{"compound": "amorphous HfO2 with 6.7 OH per nm²", "system": "reaction O-H* + HfCl4 → O-HfCl3* + HCl at a full inhibitor layer of trichloro(propyl)silane (bound by Si(nPr)Cl3 + H* → SiC3H7Cl2* + HCl; 2.5 per nm²), less one molecule per cell,, 1.19 nm² cell, gas at 10 Pa", "method": "transition-state theory on rev-vdW-DF2//r2SCAN+rVV10", "remark": "not checked against measurements; one patch of a glass that a learned potential made; with estimated vibrations", "Arrhenius activation energy of the reaction from the adsorbed state at 250 °C [eV]": 0.87, "log10(k/s⁻¹) from the adsorbed state at 250 °C": 4.8, "log10(k_−1/s⁻¹) for the reverse step at 250 °C": 8.3, "Arrhenius-form activation energy for release of the gaseous product from the surface at 250 °C [eV]": 0.18, "log10 k in s⁻¹ for the product desorption step at 250 °C": 12.5, "log10 of the reaction probability at 250 °C": -0.1}